PBE predicts that TiSnO4 [I-4m2] has an elastic-constant Debye temperature TD of 435.3 K.

optB88-vdW predicts that T′-phase La2CuO4 (100) (5.9 Å film) (remark: doubtful) has an electronic density of states near the Fermi level (within about 0.2 eV) of 0.183 states/eV per atom.